{"formula": "Ca7Ga16CrSe16S16", "sg": "P2", "xc": "r²SCANh", "remark": "the magnetic order is undecided", "net magnetization [Bohr magnetons per atom]": 0.07}
{"formula": "Cs2NaYH3F3", "sg": "P4/mmm", "xc": "r²SCAN", "net magnetization [Bohr magnetons per atom]": 0.00}
{"formula": "MnCd5In", "sg": "P1", "xc": "r²SCAN", "net magnetization [Bohr magnetons per atom]": 0.00}
{"formula": "barium nickel hafnium oxide Ba2NiHfO6", "sg": "P-3m1", "xc": "r²SCAN+U", "net magnetization [Bohr magnetons per atom]": 0.00}
{"formula": "HgZn6Ga2S9Cl2", "sg": "Imm2", "xc": "r²SCAN+rVV10", "net magnetization [Bohr magnetons per atom]": 0.00}
{"formula": "CuSc6Hf2N9", "sg": "R-3m", "xc": "r²SCAN", "net magnetization [Bohr magnetons per atom]": 0.00}
{"formula": "tantalum tungsten molybdenum oxide Ta2WMo2O14", "sg": "C2/m", "xc": "r²SCAN+rVV10", "net magnetization [Bohr magnetons per atom]": 0.00}
{"formula": "Pb3NdAlTi3O12", "sg": "Cm", "xc": "r²SCAN", "remark": "4f moments left out", "net magnetization [Bohr magnetons per atom]": 0.00}
{"formula": "zinc phosphide ZnP2", "sg": "Pna21", "xc": "r²SCAN", "net magnetization [Bohr magnetons per atom]": 0.00}
{"formula": "Cs3Ta2As4O12Cl", "sg": "C2/m", "xc": "r²SCAN", "net magnetization [Bohr magnetons per atom]": 0.00}
{"formula": "LiCa2YS4", "sg": "Cmmm", "xc": "r²SCAN", "net magnetization [Bohr magnetons per atom]": 0.00}
{"formula": "CuPt-ordered GaAlAs2", "sg": "R3m", "xc": "r²SCANh", "net magnetization [Bohr magnetons per atom]": 0.00}